First-principles data

PBEsol gives RhPSe in #198 a heat of formation of -0.7 eV atom⁻¹.
rSCAN predicts that ordered K0.5Rb0.5GaTe2 in #97 has a heat of formation of -0.8 eV atom⁻¹.
r²SCAN gives In2AlPTe3 in Cm a heat of formation of -0.5 eV atom⁻¹.
mBEEF gives BaIrSnO6 in #149 (remark: not the ground state) a heat of formation of -1.7 eV atom⁻¹.
LDA predicts that ordered SnSe0.5Te0.5 in #59 has a heat of formation of -0.4 eV atom⁻¹.
SevenNet-0 (machine-learned potential) predicts that LaHS2 in #11 has a heat of formation of -1.5 eV atom⁻¹.
HSE06 gives SrHfPd2 in #123 a heat of formation of -0.7 eV atom⁻¹.
PBEsol gives NiV2O6 in C2/m a heat of formation of -2.0 eV atom⁻¹.
LDA gives InGa3N3As in #8 a heat of formation of -0.5 eV atom⁻¹.
r²SCAN+D3(BJ) predicts that Sb2OSeS in #1 has a heat of formation of -0.7 eV atom⁻¹.
PET-OMat-S (machine-learned potential) predicts that HfTaAsP in P63mc has a heat of formation of -0.8 eV atom⁻¹.
PET-OMat-S (machine-learned potential) predicts that Zr2NbIr2 in #71 has a heat of formation of -0.6 eV atom⁻¹.
LDA gives BaRh3B2 in #191 (remark: doubtful: it includes the strain energy of another functional's geometry) a heat of formation of -0.4 eV atom⁻¹.
LDA gives Hf3TaC4 in #47 a heat of formation of -1.0 eV atom⁻¹.
HSE06+D3(BJ) gives In2SnSi3O11 in #1 a heat of formation of -2.2 eV atom⁻¹.
r²SCAN predicts that LaIrP in #194 has a heat of formation of -1.3 eV atom⁻¹.